α-cristobalite SiO2(101) with 4.9 single silanols per nm², band of the O-H stretch of weakly hydrogen-bonded OH bonded to Si (the lower in wavenumber of 2 such; one mode per cell) at the reacting site before the step O-H* + Ru(EtCp)(dmpd) → O-Ru(dmpd)* + EtCpH (dmpd = 2,4-dimethylpentadienyl), 1.6 nm² cell / DFT (PBEsol) (remark: not checked against measurements) / infrared band strength per cell for out-of-plane polarisation 15 km/mol